| formula | case | functional | remark | result |
|---|---|---|---|---|
| [In(H2O)6]³⁺(aq) + C2H4N4(aq) ⇌ [In(C2H4N4)(H2O)5]³⁺(aq) + H2O | ligand, in any protonation state: 3-amino-1,2,4-triazole | PBE0-D3(BJ)/SMD//B3LYP-D4 with no outer waters | the same calculation in ωB97M-V/SMD missed its lab check; the method's mean absolute error on like measurements is 8.8 log units | lg K for complex formation at 25 °C 5.4 |
| conversion of [Cu(H2O)6]²⁺ to dissolved [Cu(C2H2O2S)(H2O)3] in water with uptake of one C2H2O2S²⁻ and loss of 3 H2O | ligand, in any protonation state: thioglycolate | ωB97M-V/C-PCM//B3LYP-D4 with no outer waters | the same calculation in ωB97M-V/SMD missed its lab check | lg K for complex formation at 25 °C 34.7 |
| reaction [Zn(H2O)6]²⁺ + H2PO2⁻ ⇌ [Zn(H2PO2)(H2O)5]⁺ + H2O in aqueous solution | ligand, in any protonation state: hypophosphite | DLPNO-CCSD(T)/CBS//B3LYP-D4 plus ωB97M-V/SMD solvation with no outer waters | the same calculation in ωB97M-V/SMD missed its lab check; the method's mean absolute error on like measurements is 9.5 log units | lg K for complex formation at 25 °C 6.6 |
| substitution of C4H4NO2⁻ for H2O in aqueous [Ga(H2O)6]³⁺ to form [Ga(C4H5NO2)(OH)(H2O)4]²⁺ | ligand, in any protonation state: succinimidate | r²SCAN-D4/SMD//B3LYP-D4 with no outer waters | the same calculation in ωB97M-V/SMD missed its lab check; the method's mean absolute error on like measurements is 8.8 log units | lg K for complex formation at 25 °C 15.6 |
| complexation reaction [SbF3(H2O)2] + F⁻ ⇌ [SbF4(H2O)]⁻ + H2O in aqueous solution | - | ωB97M-V/SMD//B3LYP-D4 with no outer waters | this method missed its lab check; the method's mean absolute error on like measurements is 8.1 log units | lg K for complex formation at 25 °C 13.3; standard Gibbs free energy of reaction at 25 °C -76.1 kJ mol⁻¹ |
| the aqueous equilibrium [Pd(H2O)4]²⁺ + NO3⁻ ⇌ [Pd(NO3)(H2O)3]⁺ + H2O | ligand, in any protonation state: nitrate | PBE0-D3(BJ)/SMD//B3LYP-D4 with 12 explicit outer waters | the same calculation in ωB97M-V/SMD missed its lab check; the method's mean absolute error on like measurements is 2.2 log units; a structure keeps a stray imaginary mode | lg K for complex formation at 25 °C 1.4 |
| the aqueous equilibrium [Ga(H2O)6]³⁺ + C3H10N2 ⇌ [Ga(C3H10N2)(H2O)4]³⁺ + 2 H2O | ligand, in any protonation state: 1,3-diaminopropane | ωB97M-V/C-PCM//B3LYP-D4 with no outer waters | the same calculation in ωB97M-V/SMD missed its lab check | lg K for complex formation at 25 °C 22.2 |
| aqueous equilibrium [VOF4]²⁻ + F⁻ ⇌ [VOF5]³⁻ | - | LC-ωPBE-D3(BJ)/SMD//B3LYP-D4 with no outer waters | the same calculation in ωB97M-V/SMD missed its lab check; the method's mean absolute error on like measurements is 8.8 log units | lg K for complex formation at 25 °C -2.8 |